Computed values

Bi2 O6 Sr1 (space group P-31m), Mg substitutional on Bi, 1 of 6 replaced by r2SCAN+rVV10 -> substitution energy E_sub 1.35 eV
Ga2Si2O7 (space group P21/c), Pb substituting for Ga, 1 in 8 by MACE-MPA-0 (machine-learned potential) -> substitution energy E_sub 3.11 eV
In1 Mn1 Pd6 (space group P4/mmm), Pb substitutional on In, 1 of 4 replaced by r2SCAN+rVV10 -> substitution energy E_sub 0.72 eV
Al1 Mg1 Y2 (space group P4/mmm), Zn substitutional on Al, 1 of 8 replaced by DFT-HSE06 -> substitution energy E_sub 0.42 eV